Formula; Symmetry; System; Functional; Remark; Result
MgHgZn2S4; P3m1; (11-20) surface, 5.9 Å film; GGA-PBEsol; -; "average nearest-neighbor distance 2.331 Å; film thickness t from the outermost nuclear positions 4.550 Å; minimum atomic pair distance r_min 2.233 Å"
VGeSn; Fdd2; (010) surface, 9.0 Å film; r²SCAN; doubtful; E_vac − EF 4.43 eV